Simulation summary

Calculations on neutral La_{Ru} (7-fold site) in triclinic Pt₂Ru₃La₈ (P1̄) (supercell size: 26 atoms) with PBEsol yield a density of states within about 0.4 eV of the Fermi level of 0.934 states/eV per atom.
With PBEsol, we obtain for Zr_{Y} in hexagonal AuYSi (P6₃mc) (1-in-8 replacement) a density of states within about 0.4 eV of the Fermi level of 0.467 states/eV per atom.
Calculations on neutral Zn_{La} in tetragonal AlZn₃Pt₄La₂ (P4̄m2) (supercell size: 30 atoms) with HSE06 yield a density of states within about 0.4 eV of the Fermi level of 0.419 states/eV per atom.
With HSEsol, we obtain for neutral Vac_{Sc} (7-fold site) in rhombohedral Ni₂IrSc₄ (R3̄m) (supercell size: 28 atoms) a density of states within about 0.4 eV of the Fermi level of 0.492 states/eV per atom.
With BEEF-vdW, we obtain for monoclinic PdHf₂Si₂ (C2/m) a density of states within about 0.4 eV of the Fermi level of 0.414 states/eV per atom.
Calculations on hexagonal CuNiLa₂Ge₂ (P6̄m2) with r2SCAN yield a density of states within about 0.4 eV of the Fermi level of 0.636 states/eV per atom.
With r2SCAN, we obtain for neutral Vac_{Fe} (site 2 of 3) in tetragonal PdFe₃Ti₄ (P4/mmm) (supercell size: 32 atoms) (remark: doubtful) a density of states within about 0.4 eV of the Fermi level of 0.732 states/eV per atom, a spin polarisation near the Fermi level of -8.16 %, a net spin moment of the cell of 3.562 μB and a largest spin moment on one atom of 2.009 μB.
With HSE06, we obtain for neutral Nb_{Ta} in tetragonal InNbTa (I4mm) (supercell size: 27 atoms) a density of states within about 0.4 eV of the Fermi level of 0.580 states/eV per atom.
With BLYP, we obtain for cubic Al₂ScLa (Fm3̄m) a density of states within about 0.4 eV of the Fermi level of 0.542 states/eV per atom.
Calculations on tetragonal SnGaZn₂Pd₄ (P4/mmm) with r²SCAN+rVV10 yield a density of states within about 0.4 eV of the Fermi level of 0.362 states/eV per atom.
Calculations on Hf_{Zr} (site 1 of 3) in monoclinic Zr₅P₂Se₄ (C2/m) (1-in-15 replacement) with r²SCAN+SOC yield a density of states within about 0.4 eV of the Fermi level of 0.321 states/eV per atom.
With HISS, we obtain for neutral Mo_{Sn} (site 1 of 2) in orthorhombic Sn₂MoNbS₈ (Pmm2) (supercell size: 24 atoms) a density of states within about 0.4 eV of the Fermi level of 0.232 states/eV per atom.